Simulation summary

monoclinic Au2HgSiSTe2Se [Cm, No. 8] by HSE06 hybrid DFT (remark: doubtful: it includes the strain energy of another functional's geometry) => energy of mixing from Au2HgSiSSe3 and Au2HgSiSTe3 in the Cm structure 4.946 meV/atom